Computed values

We ran DFT (PBEsol) on the (110) surface of YScN2 (P4/mmm) (7.0 Å film) and found that its ionisation energy is 3.2 eV.
We ran rev-vdW-DF2 on a sheet of GeSb2Se2Te2 (R3m) (1 layer) (remark: doubtful) and found that its ionisation energy is 5.1 eV.
When the chalcopyrite CuAlS2 (1 1 0) surface (I-42d, tetragonal) (5.7-Å-thick slab) is calculated with DFT (PBE), the ionisation energy is 5.7 eV.
When a slab model of the (001) surface of Na3PS4 (thickness ≈ 14 Å, indices referred to the ordered cell) is calculated with HSE06@PBE, the ionisation energy is 6.5 eV.
When a slab model of the (10-10) surface of AlAs (thickness ≈ 14 Å, N substituted for the outermost As) is calculated with HSE06 hybrid DFT, the ionisation energy is 5.1 eV.
When the CsLiTeO4 (1 0 0) surface (I-4, tetragonal) (6.0-Å-thick slab) is calculated with PBE+D3(BJ), the ionisation energy is 5.7 eV.
We ran RPBE on the trigonal K2GeF6 (10-10) surface (9.7-Å-thick slab) and found that its ionisation energy is 7.0 eV.
When a sheet of HfSSe (P3m1) (2 layers) is calculated with DFT (PBE) (remark: doubtful), the ionisation energy is 6.0 eV.